monoclinic Au4Ag2Cd3 (C2/m)
functional: PBEsol
average first-shell bond length around the Cd site: 2.911 angstrom